Calculations on LiTaO₂ (P6₃/mmc, no. 194) with r²SCAN yield a density ρ of 9.42 g/cm^3, an E_compound − E_competing phases of 56 meV atom⁻¹ and a crystal binding energy relative to isolated atoms of 6.33 eV per atom.
Calculations on PdCu3Au4 (P4/mmm) with r²SCAN yield a density ρ of 15.08 g/cm^3, an E_compound − E_competing phases of 10 meV atom⁻¹, a crystal binding energy relative to isolated atoms of 3.76 eV per atom and an electronic density of states at the Fermi level N(EF) of 0.30 per eV per atom.
Calculations on Ni₁₃Al₄Sb₂Si₂O₂₈ (C2/m, no. 12) with r2SCAN+U yield a density ρ of 5.21 g/cm^3 and an E_compound − E_competing phases of 40 meV atom⁻¹.
With r²SCAN, we obtain for normal spinel magnesium indium sulfide a density ρ of 4.04 g/cm^3, an E_compound − E_competing phases of -10 meV atom⁻¹ and a crystal binding energy relative to isolated atoms of 3.65 eV per atom. In experiments on it, the density is 4.132 g/cm³ (spinel, X-ray density).
Calculations on SiO2 (P6222) with r²SCAN yield a density ρ of 2.44 g/cm^3, an E_compound − E_competing phases of 10 meV atom⁻¹ and a crystal binding energy relative to isolated atoms of 6.46 eV per atom. In the lab, SiO2 (P6222) shows a density of 2533 kg/m³ (β-quartz, high-temperature phase) and a cohesive energy of 1859 kJ/mol, or 6.422 eV per atom (β-quartz, 873 K, enthalpy of atomisation from thermochemical data).
With r2SCAN+rVV10, we obtain for spinel ZnIn2O4 (Fd-3m) a density ρ of 6.77 g/cm^3, an E_compound − E_competing phases of 32 meV atom⁻¹ and a crystal binding energy relative to isolated atoms of 4.43 eV per atom.
Calculations on MnGe₂Se₄ (R3̄m, no. 166) with r2SCAN+rVV10 yield a density ρ of 5.62 g/cm^3, an E_compound − E_competing phases of 32 meV atom⁻¹, a crystal binding energy relative to isolated atoms of 3.63 eV per atom and an electronic density of states at the Fermi level N(EF) of 0.25 per eV per atom.
Calculations on Ho2NiIn (Cmcm) with r²SCAN yield a density ρ of 9.05 g/cm^3, an E_compound − E_competing phases of 45 meV atom⁻¹ and an electronic density of states at the Fermi level N(EF) of 0.55 per eV per atom.
Calculations on As3Se2 (R-3m) with rev-vdW-DF2 yield a density ρ of 5.71 g/cm^3, an E_compound − E_competing phases of 49 meV atom⁻¹ and an electronic density of states at the Fermi level N(EF) of 0.48 per eV per atom.
With r²SCAN, we obtain for LiMg₂Ga (Fm3̄m, no. 225) a density ρ of 2.87 g/cm^3, an E_compound − E_competing phases of 3 meV atom⁻¹, a crystal binding energy relative to isolated atoms of 2.16 eV per atom and an electronic density of states at the Fermi level N(EF) of 0.22 per eV per atom.
With r²SCAN, we obtain for MnFe3Al4 (P4/mmm) (no spin) a density ρ of 5.90 g/cm^3, a crystal binding energy relative to isolated atoms of 3.96 eV per atom and an electronic density of states at the Fermi level N(EF) of 1.428 per eV per atom.
With r²SCAN, we obtain for CsPbIBr₂ (cesium lead iodide dibromide) (Pnma, no. 62) a density ρ of 5.02 g/cm^3, an E_compound − E_competing phases of 13 meV atom⁻¹ and a crystal binding energy relative to isolated atoms of 2.87 eV per atom.
Calculations on InGaO₂ (R3̄m, no. 166) with HSE06 yield a density ρ of 7.13 g/cm^3 and an E_compound − E_competing phases of 82 meV atom⁻¹.
With B3LYP, we obtain for Ba₈Sr₇CaBi₈In₈O₄₈ (P1, no. 1) a density ρ of 7.05 g/cm^3 and an E_compound − E_competing phases of 14 meV atom⁻¹.
With r2SCAN+U, we obtain for BiNi₂BP₂O₁₀ (P2₁/m, no. 11) a density ρ of 5.39 g/cm^3 and an E_compound − E_competing phases of -6 meV atom⁻¹. Experiment gives BiNi2BP2O10 (phase not stated) a density of 5.37 g/cm³ (single crystal, calculated from X-ray cell).
With r2SCAN+rVV10, we obtain for Bi2TeS2 (Pnma) a density ρ of 6.77 g/cm^3, an E_compound − E_competing phases of 55 meV atom⁻¹ and a crystal binding energy relative to isolated atoms of 3.09 eV per atom.
Calculations on Zn₂Sn₂SbAs₃ (C2, no. 5) with r2SCAN+rVV10 yield a density ρ of 5.62 g/cm^3, an E_compound − E_competing phases of 14 meV atom⁻¹ and a crystal binding energy relative to isolated atoms of 2.98 eV per atom.
With r²SCAN, we obtain for Ni₇Cu₃ (R3̄m, no. 166) a density ρ of 9.27 g/cm^3, an E_compound − E_competing phases of 12 meV atom⁻¹, a crystal binding energy relative to isolated atoms of 4.41 eV per atom and an electronic density of states at the Fermi level N(EF) of 0.92 per eV per atom.
Calculations on HgNb₂O₆ (Pbcn, no. 60) with r²SCAN yield a density ρ of 6.95 g/cm^3, an E_compound − E_competing phases of 5 meV atom⁻¹ and a crystal binding energy relative to isolated atoms of 5.72 eV per atom.
With PBEsol, we obtain for Y₄ZrSi₃ (P3̄1m, no. 162) a density ρ of 4.87 g/cm^3, an E_compound − E_competing phases of 28 meV atom⁻¹ and an electronic density of states at the Fermi level N(EF) of 0.67 per eV per atom.
Calculations on Pb₁₅CrTe₁₆ (Im3̄m, no. 229) with HSE06 yield a density ρ of 7.95 g/cm^3 and an E_compound − E_competing phases of 27 meV atom⁻¹.
With r²SCAN, we obtain for CaIr₆Si₄ (P6̄m2, no. 187) a density ρ of 13.45 g/cm^3, an E_compound − E_competing phases of 6 meV atom⁻¹, a crystal binding energy relative to isolated atoms of 6.59 eV per atom and an electronic density of states at the Fermi level N(EF) of 0.28 per eV per atom.
With r²SCAN, we obtain for Mg4NiSn (Immm) a density ρ of 3.74 g/cm^3, an E_compound − E_competing phases of 42 meV atom⁻¹, a crystal binding energy relative to isolated atoms of 2.60 eV per atom and an electronic density of states at the Fermi level N(EF) of 0.24 per eV per atom.
With r²SCAN, we obtain for Co2BeSi (P4/mmm) a density ρ of 6.81 g/cm^3, a crystal binding energy relative to isolated atoms of 4.93 eV per atom and an electronic density of states at the Fermi level N(EF) of 0.205 per eV per atom.
Calculations on MgZrO₃ (magnesium zirconate) (P2₁/c, no. 14) with r²SCAN yield a density ρ of 4.66 g/cm^3, an E_compound − E_competing phases of 72 meV atom⁻¹ and a crystal binding energy relative to isolated atoms of 6.55 eV per atom.
Calculations on AlSiCN (P3m1) with r²SCAN yield a density ρ of 3.24 g/cm^3, an E_compound − E_competing phases of 38 meV atom⁻¹ and a crystal binding energy relative to isolated atoms of 6.09 eV per atom.
Calculations on Cu₂Se₃ (Fdd2, no. 43) with HSE06 yield a density ρ of 5.50 g/cm^3 and an E_compound − E_competing phases of 136 meV atom⁻¹.
With r²SCAN, we obtain for SrRhO3 (I4/mcm) a density ρ of 6.54 g/cm^3, an E_compound − E_competing phases of 34 meV atom⁻¹, a crystal binding energy relative to isolated atoms of 4.96 eV per atom and an electronic density of states at the Fermi level N(EF) of 0.33 per eV per atom.
With PBEsol, we obtain for ZnHf₄N₃ (P6₃/mmc, no. 194) a density ρ of 12.82 g/cm^3, an E_compound − E_competing phases of 48 meV atom⁻¹ and an electronic density of states at the Fermi level N(EF) of 0.38 per eV per atom.
Calculations on Rb₂Pb₂O₃ (I2₁3, no. 199) with r²SCAN yield a density ρ of 6.25 g/cm^3, an E_compound − E_competing phases of -58 meV atom⁻¹ and a crystal binding energy relative to isolated atoms of 3.63 eV per atom.
Calculations on GeAs₂ (germanium diarsenide) (Pbam, no. 55) with vdW-DF-cx yield a density ρ of 5.32 g/cm^3 and an E_compound − E_competing phases of -7 meV atom⁻¹.
With r²SCAN, we obtain for Zr₂TaSi₂ (P4/mbm, no. 127) a density ρ of 7.91 g/cm^3, an E_compound − E_competing phases of -12 meV atom⁻¹, a crystal binding energy relative to isolated atoms of 6.62 eV per atom and an electronic density of states at the Fermi level N(EF) of 0.35 per eV per atom.